Calculated properties

When the surface reaction CCHCHCHCCHC(ads) + O(ads) → CCHCCHCHCC(ads) + OH(ads) on Ru(10-11) is calculated with optB88-vdW//rev-vdW-DF2 (remark: not checked against measurements), the ΔE$_{rxn}$ (species adsorbed separately) is 0.70 eV. We ran RPBE//rev-vdW-DF2 on the elementary step MoOF$_{3}$* + * → MoF$_{3}$* + O* on Mo(111) (remark: this method puts whole depositions too far uphill) and found that its ΔE$_{rxn}$ (species adsorbed separately) is -0.46 eV. We ran rev-vdW-DF2//r2SCAN+rVV10 on the reaction [C6H4N3]* + MoCl5 → Cl* + [C6H4N3]MoCl4 at a full inhibitor layer of benzotriazole (bound by benzotriazole + OH* → C6H4N3* + H2O; 2.1 per nm²), less one molecule per cell, on a-SiO$_{2}$ (4.1 OH/nm²) (lateral cell area: 1.45 nm²) (remark: not checked against measurements; one patch of a glass that a learned potential made; the reference layer relaxed to a lower form; the slab has a lower form) and found that its ΔE$_{r}$ for forming the adsorbed products from the non-interacting reactants is -0.47 eV and its net reaction energy with reactants and products at infinite separation is 0.56 eV. When cyclo[CCCH$_{2}$CHCCCHCH$_{2}$]* → CCHCH$_{2}$CCCH$_{2}$CHC* on Rh(211) is calculated with r2SCAN+rVV10//rev-vdW-DF2 (remark: not checked against measurements; the slab's lower magnetic state isn't used), the ΔE$_{rxn}$ (species adsorbed separately) is -0.47 eV. When the reaction W(CO)6* + O* → W(CO)5* + CO2* on W(110) is calculated with RPBE//rev-vdW-DF2 (remark: this method puts whole depositions too far uphill), the ΔE$_{rxn}$ (species adsorbed separately) is -2.29 eV.